DFT results

compound	symmetry	method	E$_{mix}$ (ref. CoCu$_{5}$ and RuCu$_{5}$, both Amm2) [meV per atom]	polycrystalline Poisson's ratio ν (Hill average)	isotropic aggregate V$_{P}$ [km s⁻¹]	polycrystalline transverse sound velocity [km s⁻¹]	Debye temperature (elastic) [K]
Co-Ru-Cu compound CoRuCu$_{10}$	Cm	PBEsol	10.42	0.347	5.243	2.539	376.5